Calculated properties

Q: What does DFT-r2SCAN give for CaAl3 [R-3m] (face: (0 0 1))?
A: The minimum surface energy among terminations of the (001) plane is 0.78 J/m².